Calculated properties

Compound & Case & Method & Remark & Isotropic ¹¹⁵In hyperfine coupling a [MHz] & Axial ¹¹⁵In hyperfine coupling b (A∥ = a + 2b) [MHz] \\
\hline
cubic indium(III) oxide & Sn-O pair (Sn$_\text{In}$–O$_\text{i}$), charge 0, spin 1/2, on the In site with 6 O at a mean 2.19 Å, about C1 symmetry, nucleus: In with 6 O at 2.09 to 2.21 Å, 3.84 Å from the atom with the most spin & PBEsol on HSE06 geometries & this charge is never the stable one; the isotropic part lacks core polarization & -36.2 & 4.07 \\